| Formula | Space group | System | Theory | Remark | Result |
|---|---|---|---|---|---|
| K2Si2O5 | Cc | small electron polaron | r²SCAN | no self-trapped carrier was found | E_trap 0.00 eV |
| B31 NiSi | - | (011)-oriented surface, Si termination above Ni | r²SCAN | - | outward relaxation of surface Si atoms relative to the slab center -0.14 Å |
| CoRu | Pmma | dilute Sr impurity | r²SCAN | it replaces Ru; with a chemical potential of 0.0 eV for the replaced atom | solution energy relative to the elemental solute 3.74 eV |
| KTbS2 | R-3m | Cl incorporated on the S sublattice (ClS), growth conditions most conducive to defect formation | r2SCAN+rVV10 with HSE06 band edges | - | defect formation energy at the valence band maximum (q = +1) -2.00 eV; defect formation energy at the valence band maximum (q = 0) 1.14 eV |
| Mg3N2 | Ia-3 | migration of the Mg vacancy, ion charge: 2, path: the easiest | HSE06 on a learned potential's paths | - | diffusion energy barrier 0.86 eV |
| K2Au2SnS4 | P-1 | Sb incorporated on the Sn sublattice (SbSn), growth conditions most conducive to defect formation | r2SCAN+rVV10 with HSE06 band edges | - | defect formation energy at the valence band maximum (q = +1) -0.60 eV; defect formation energy at the valence band maximum (q = 0) 0.81 eV; defect formation energy at the valence band maximum (q = -1) 2.55 eV |
| AgCuS | Cmcm | Cu vacancy, in the growth that favours it most | r2SCAN with HSE06 band edges | - | energy of defect formation with the Fermi level at the gap centre -0.05 eV |
| CsSmZnTe3 | Cmcm | (010) surface, ending in Cs over 2 Te, from the bulk band edges | HSE06 | 4f levels left out | CBM depth below vacuum 1.3 eV |